Computed values

hexagonal palladium silicide [#189], Cd dissolved, element-rich limits at μ_i = μ_i(pure element) or where a vacancy formation energy reaches zero, other compounds neglected | RPBE on r2SCAN geometries (remark: the same calculation in r2SCAN missed its lab check) | equilibrium activation energy of diffusion by Pd vacancies, from its most stable site (Pd-rich): 4.48 eV | equilibrium activation energy of diffusion by Pd vacancies, from its most stable site (Si-rich): 1.46 eV